{"compound": "luzonite Ga₀.₇₅Al₀.₂₅As", "space_group": "P4̄3m", "system": "Ru interstitial, ordered alloy", "method": "HSE06", "nearest-neighbour Ru–Al distance, charge state +2 [Å]": 2.56, "nearest-neighbour Ru–Al distance, charge state +1 [Å]": 2.53}